DFT results

InF3(01-12), reaction In* + 3 F* + CH3CN(g) → In vacancy + InF3(CH3CN)(g) at a top In atom (originally bonded to 6 F), 1.17 nm² cell
functional: rev-vdW-DF2//r²SCAN+rVV10
remark: not checked against measurements
energy change of the overall reaction per etched atom: 3.26 eV

amorphous In-Zn oxide (In:Zn = 1:2), Zn atom (bonded to 4 O; 2.57 Å from the defect) at interstitial H (charge +1; as a hydroxyl; nearest metals Zn at 2.4 Å, Zn at 2.4 Å, Zn at 2.5 Å, Zn at 2.6 Å and In at 2.6 Å)
functional: HSE06 on r²SCAN geometries
remark: such values missed their lab check; a learned potential made the glass
C_Q (e²qQ/h) of ⁶⁷Zn: 30.6 MHz